DFT results

r²SCAN ΔSCF on HSE06 geometries gives an In atom (bonded to 6 O at 2.15 to 2.41 Å; bonded to the added O; 0.6 Å into the amorphous InGaZn4O7 from the interface) at interstitial O (charge 0; 2.5 Å into the amorphous InGaZn4O7 from the interface) in a stack of amorphous InGaZn₄O₇ capped with amorphous Al₂O₃ (remark: atoms' shifts narrowly missed their lab check; one small model of the interface; includes a wider rearrangement of the stack; atoms move off their sites) an In 3d binding energy shift with respect to the same atom without the defect of -0.08 eV.